Simulation summary

When Zr8N2O3 (C2/m) is calculated with HSE03, the N(E) within ~0.4 eV of EF is 0.329 states/eV per atom.